formula, symmetry, system, functional, density of states N(E) averaged over approximately E_F ± 0.2 eV [states/eV per atom]
O2SSbZr4, "P-6m2, No. 187", +2.25% shear deformation between [0001] and [1-100], DFT (LDA), 0.508